First-principles data

Al8PAs5Sb2 (Pm), neutral native Al interstitial (Al_{i}), 48-site supercell
functional: r2SCAN
maximum host-atom displacement: 0.194 Å

Ru3Sn2S2 (R-3m), neutral Sn on the Ru site (SnRu), 28-site supercell
functional: r2SCAN
maximum host-atom displacement: 0.601 Å

Hf4GaAsN2 (P-6m2), neutral native Hf interstitial (Hf_{i}), 32-site supercell
functional: PBEsol
maximum host-atom displacement: 1.901 Å

BaRuRhP2 (I-4m2), neutral B interstitial, 25-atom cell
functional: r2SCAN
maximum host-atom displacement: 0.137 Å

YAlO2S (P4mm), neutral O vacancy (VO), 40-site supercell
functional: HSE06
maximum host-atom displacement: 0.039 Å

KLuO2 (P63/mmc), neutral H interstitial (H_{i}), 32-site supercell
functional: PBEsol
maximum host-atom displacement: 0.177 Å

MgCdZn3O5 (Cm), neutral native Mg interstitial (Mg_{i}), 30-site supercell
functional: r2SCAN
maximum host-atom displacement: 0.898 Å

Zr2PtGa3 (P63/mmc), neutral B interstitial (B_{i}), 36-site supercell
functional: r2SCAN
maximum host-atom displacement: 0.557 Å

GaAlBi2 (R3m), neutral H interstitial, 28-atom cell
functional: r2SCAN
maximum host-atom displacement: 0.529 Å

Rb6AlSb3 (P21/m), neutral native Rb interstitial (Rb_{i}), 40-site supercell
functional: r2SCAN
maximum host-atom displacement: 1.629 Å

Ra2CaPtO6 (Fm-3m), neutral native O interstitial (O_{i}), 40-site supercell
functional: r2SCAN
maximum host-atom displacement: 0.348 Å

In4Ga2PAs5 (P1), neutral As interstitial, 36-atom cell
functional: r2SCAN
maximum host-atom displacement: 0.844 Å

RbAuCl4 (C2/c), neutral O interstitial (O_{i}), 36-site supercell
functional: r2SCAN
maximum host-atom displacement: 0.938 Å

Li4Ba3Bi4 (C2/m), neutral native Ba interstitial (Ba_{i}), 33-site supercell
functional: r2SCAN
maximum host-atom displacement: 5.045 Å

Au2Ag (Cmcm), neutral native Ag interstitial (Ag_{i}), 36-site supercell
functional: r2SCAN
maximum host-atom displacement: 1.184 Å

Zn7SSe6 (Imm2), neutral native Zn interstitial (Zn_{i}), 28-site supercell
functional: r2SCAN
maximum host-atom displacement: 0.187 Å

SnSi5 (P3m1), neutral H interstitial (H_{i}), 36-site supercell
functional: r2SCAN
maximum host-atom displacement: 0.591 Å

PbRuTeO6 (P312), neutral Li interstitial, 27-atom cell
functional: PBEsol
maximum host-atom displacement: 0.159 Å

MnTiF6 (Fm-3m), neutral He interstitial (He_{i}), 32-site supercell
functional: r2SCAN
maximum host-atom displacement: 0.006 Å

MgZnGa4O8 (C2/m), neutral native O interstitial (O_{i}), 28-site supercell
functional: r2SCAN
maximum host-atom displacement: 0.521 Å

alpha-cristobalite GeO2 (P41212), neutral native O interstitial (O_{i}), 24-site supercell
functional: HSE06
maximum host-atom displacement: 0.603 Å

ZnGeN2 (I-42d), neutral O interstitial, 32-atom cell
functional: PBEsol
maximum host-atom displacement: 0.562 Å

Sc2AlNbO7 (Cm), neutral O vacancy (VO) (site 2 of 5), 33-site supercell
functional: HSE06
maximum host-atom displacement: 0.164 Å

Cs2AuCuSe2 (C2/m), neutral O interstitial (O_{i}), 36-site supercell
functional: PBEsol
maximum host-atom displacement: 0.291 Å

Au5In3 (Cmcm), neutral H interstitial, 32-atom cell
functional: r2SCAN
maximum host-atom displacement: 0.802 Å

BaYSe2F (P4/mmm), neutral O interstitial, 30-atom cell
functional: r2SCAN
maximum host-atom displacement: 0.708 Å

ScCoBN (P4/nmm), neutral O interstitial, 32-atom cell
functional: PBEsol
maximum host-atom displacement: 0.574 Å

Ta3AlB8 (P6/mmm), neutral O interstitial (O_{i}), 48-site supercell
functional: r2SCAN
maximum host-atom displacement: 0.239 Å

Ag3GaAl2 (Pmmn), neutral H interstitial (H_{i}), 24-site supercell
functional: r2SCAN
maximum host-atom displacement: 0.184 Å

Mg4Au5Al (P4/mmm), neutral B interstitial (B_{i}), 40-site supercell
functional: r2SCAN
maximum host-atom displacement: 0.417 Å

SrIr2Zn (R-3m), neutral native Sr interstitial (Sr_{i}), 32-site supercell
functional: r2SCAN
maximum host-atom displacement: 0.764 Å

Fr2GeP2 (Ibam), neutral native Ge interstitial (Ge_{i}), 30-site supercell
functional: HSE06
maximum host-atom displacement: 1.131 Å